orthorhombic ZnCdTe2 (100) surface (Pmn21), 4.5 Å thick layer | GGA-PBE | VBM depth below vacuum: 5.58 eV
orthorhombic Zr2HfCN2 (001) surface (Immm), 4.9 Å thick layer | vdW-DF-cx | E_vac − EF: 2.32 eV
trigonal Lu2YBi3O9 (P31m) | SevenNet-0 (machine-learned potential) | θD^el: 203.4 K
rhombohedral Bi2GaScO6 (R3) | WC | maximum zone-centre vibrational frequency of the computational cell: 663.0 cm⁻¹